{"formula": "tetragonal InB4P3As2", "sg": "I-4m2", "xc": "r2SCAN", "DOS near EF (about ±0.2 eV) [states/eV per atom]": 0.239}
{"formula": "Y10CuAu", "sg": "I4/mmm", "xc": "AM05", "remark": "doubtful: it includes the strain energy of another functional's geometry", "ΔHf [eV/atom]": -0.12}
{"formula": "Na2HgGeSSe3", "sg": "Cm", "xc": "HSE06", "ΔHf [eV/atom]": -0.69}
{"formula": "MgAgInAl", "sg": "Cm", "xc": "MACE-MPA-0 (machine-learned potential)", "Voigt–Reuss–Hill shear modulus [GPa]": 16.86, "aggregate Young's modulus Y (VRH) [GPa]": 45.52, "elastic modulus C11 [GPa]": 82.43, "elastic modulus C12 [GPa]": 47.83, "elastic modulus C13 [GPa]": 33.15, "elastic modulus C33 [GPa]": 68.10}
{"formula": "tetragonal CaAg2In", "sg": "P4/mmm", "xc": "HSE06", "remark": "doubtful", "average vF [10⁵ m/s]": 9.207}
{"formula": "cubic Mg3TlN", "sg": "Pm-3m", "xc": "PET-OMAD-S (machine-learned potential)", "compression modulus [GPa]": 73}
{"formula": "cubic Na3TeF", "sg": "Pm-3m", "case": "ε_biax = -1.6% in the (001) plane", "xc": "WC", "strain energy [meV atom⁻¹]": 2.288, "mean in-plane stress σ∥ (positive = tensile) [GPa]": -1.176}
{"formula": "cubic Sr2Rh", "sg": "Fm-3m", "xc": "HSE06", "cell volume per atom [Å³ per atom]": 32.9}
{"formula": "orthorhombic Ta2NbAsP2", "sg": "Amm2", "xc": "MACE-MPA-0 (machine-learned potential)", "Voigt–Reuss–Hill shear modulus [GPa]": 111.4, "aggregate Young's modulus Y (VRH) [GPa]": 282.2, "Poisson's ratio from the Hill-averaged bulk and shear moduli": 0.266, "vL (polycrystal) [km s⁻¹]": 5.865, "polycrystalline transverse sound velocity [km s⁻¹]": 3.310, "Debye temperature from elastic constants [K]": 434.1}
{"formula": "orthorhombic Ta2Nb2AsN3", "sg": "Pmm2", "case": "ε_biax = +1.6% in the (001) plane", "xc": "BEEF-vdW", "strain energy [meV atom⁻¹]": 10.19, "mean in-plane stress σ∥ (positive = tensile) [GPa]": 8.074}
{"formula": "tetragonal FeIr3", "sg": "P4/mmm", "case": "ε_biax = +1.5% in the (001) plane", "xc": "LDA", "DOS near EF (about ±0.4 eV) [states/eV per atom]": 1.163, "largest atomic spin magnetic moment [μB]": 1.892}
{"formula": "monoclinic LaNi", "sg": "P21/m", "xc": "r2SCAN", "cell volume per atom [Å³ per atom]": 22.8}
{"formula": "trigonal WMoS3Te", "sg": "P3m1", "xc": "HSE06+D3(BJ)", "calculated electronic band gap [eV]": 0.56}
{"formula": "Pt5SiAs", "sg": "P4/mmm", "xc": "PBEsol", "remark": "without LO-TO splitting", "highest Γ-point phonon frequency [cm-1]": 240}
{"formula": "rhombohedral Sr2AsBr", "sg": "R-3m", "xc": "WC", "calculated minimum direct band gap [eV]": 1.514}
{"formula": "tetragonal Ca6AgAuIn4", "sg": "I4/mmm", "xc": "vdW-DF3-opt2", "DOS near EF (about ±0.4 eV) [states/eV per atom]": 0.537}
{"formula": "tetragonal CsRbCd2Bi2", "sg": "P4mm", "xc": "r2SCAN", "softest optical mode frequency at q = 0 (negative if unstable) [cm-1]": 10.43}
{"formula": "BaSrBr2I2", "sg": "Imma", "xc": "PET-OMat-S (machine-learned potential)", "ΔHf [eV/atom]": -2.08}
{"formula": "chalcopyrite ZnSnN2", "sg": "I-42d", "xc": "optB88-vdW", "cell volume per atom [Å³ per atom]": 14.1}
{"formula": "tetragonal BeAg2SiS4", "sg": "I-4", "xc": "r²SCAN+SOC", "cell volume per atom [Å³ per atom]": 19.1}
{"formula": "triclinic TaTiMo10", "sg": "P-1", "xc": "HSE06", "DOS near EF (about ±0.4 eV) [states/eV per atom]": 0.410}
{"formula": "monoclinic SbInTe3", "sg": "P21/m", "xc": "LDA", "ΔHf [eV/atom]": -0.19}
{"formula": "tetragonal La2PtAg", "sg": "P4/mmm", "xc": "HISS", "calculated electronic band gap [eV]": 0.00}
{"formula": "tetragonal IrO2", "sg": "P42/mnm", "xc": "PBEsol", "c-axis resistivity–mean free path product [10⁻¹⁶ Ω m²]": 15.18}
{"formula": "triclinic Ag2GaBTe3Se", "sg": "P1", "xc": "optB88-vdW", "remark": "doubtful: it includes the strain energy of another functional's geometry", "ΔHf [eV/atom]": -0.05}
{"formula": "Re3FeB4", "sg": "Pm", "xc": "BEEF-vdW", "remark": "doubtful", "cell volume per atom [Å³ per atom]": 9.7}
{"formula": "trigonal Ge2In2Te5", "sg": "P-3m1", "xc": "LDA", "cell volume per atom [Å³ per atom]": 27.2}
{"formula": "epsilon-Au3In", "case": "at a pressure of 9 GPa", "xc": "PBEsol", "remark": "without LO-TO splitting", "highest Γ-point phonon frequency [cm-1]": 179}
{"formula": "cubic Na2SrOsO6", "sg": "Fm-3m", "xc": "PBEsol", "volumetric mass density [g/cm3]": 4.566, "mean nearest-neighbour (NN) spacing [Å]": 2.139, "cell length a [Å]": 8.484, "Na-site bond length averaged over the 12 nearest neighbours [Å]": 3.011}
{"formula": "rhombohedral Pb4SSe2Te", "sg": "R3m", "xc": "optB86b-vdW", "remark": "doubtful", "average electron effective mass [mₑ]": 0.13}
{"formula": "Cr3Rh", "sg": "Pm-3m", "xc": "HSE06", "softest optical mode frequency at q = 0 (negative if unstable) [cm-1]": 172.6}
{"formula": "orthorhombic Ta2TiVSi4", "sg": "Pmm2", "xc": "PET-OMAD-S (machine-learned potential)", "ΔHf [eV/atom]": -0.42}